{"formula": "HfAg3S4", "sg": "P-43m", "xc": "HISS", "bulk modulus [GPa]": 22}
{"formula": "K6Zn3O", "sg": "C2/m, No. 12", "case": "cell parameters taken from K6Hg3O", "xc": "HSE03", "density of states within about 0.2 eV of the Fermi level [states/eV per atom]": 0.398}
{"formula": "Na2InAlSe2S2", "sg": "C2, No. 5", "xc": "PBEsol", "longitudinal speed of sound in a polycrystal [km/s]": 3.469, "transverse speed of sound in a polycrystal [km/s]": 1.674, "elastic Debye temperature [K]": 189.7}
{"formula": "Zn2AsN3", "sg": "Cmc2_1, No. 36", "xc": "PBEsol", "mean electron mass [m_e]": 0.18}
{"formula": "TlPS2Se2", "sg": "C2, No. 5", "xc": "HSE06", "calculated band gap [eV]": 1.75}
{"formula": "Au2InSnBiSb", "sg": "P-4m2, No. 115", "xc": "LDA", "density of states within about 0.4 eV of the Fermi level [states/eV per atom]": 0.447}
{"formula": "MoSi2-type Au2Al", "case": "+0.5% (001) biaxial strain", "xc": "HSE12", "volume [Å³/atom]": 16.4}
{"formula": "TiSi2C3", "sg": "P3m1, No. 156", "case": "uniaxially strained by -3% along [0001], zero transverse strain", "xc": "PBEsol", "energy relative to the unstrained cell [meV/atom]": 13.97, "uniaxial stress, positive in tension [GPa]": -13.35}
{"formula": "In2ZrF6", "sg": "P-3m1, No. 164", "case": "-1.2% (0001) biaxial strain", "xc": "optB88-vdW", "energy relative to the unstrained cell [meV/atom]": 0.811, "mean in-plane stress, positive in tension [GPa]": -0.670}
{"formula": "Sr2CuInO3S", "sg": "P4/nmm, No. 129", "xc": "HISS+SOC", "volume [Å³/atom]": 16.1}
{"formula": "ScRhCuSi", "sg": "F-43m, No. 216", "xc": "LDA", "volume [Å³/atom]": 13.7}
{"formula": "Li2LaO6I", "sg": "R-3", "case": "at 8 GPa", "xc": "r2SCAN", "remark": "without LO-TO splitting", "top optical phonon [cm-1]": 775}
{"formula": "KRbNa2ZrTe4", "sg": "P2, No. 3", "xc": "SG4", "volume [Å³/atom]": 41.9}
{"formula": "KNa2ZnH5", "sg": "Immm, No. 71", "case": "-0.5% (001) biaxial strain", "xc": "r2SCAN+D3(BJ)-ATM", "static permittivity": 12.5}
{"formula": "SrPtCu4", "sg": "P-6m2, No. 187", "xc": "PET-OMAD-S (machine-learned potential)", "elastic constant C44 [GPa]": 49.49, "Poisson's ratio (Hill average)": 0.318, "longitudinal speed of sound in a polycrystal [km/s]": 4.196, "transverse speed of sound in a polycrystal [km/s]": 2.170, "elastic Debye temperature [K]": 287.5}
{"formula": "Sc2AlN3", "sg": "I4/mmm, No. 139", "case": "under 1.5 GPa", "xc": "PBEsol", "remark": "without LO-TO splitting", "top optical phonon [cm-1]": 714}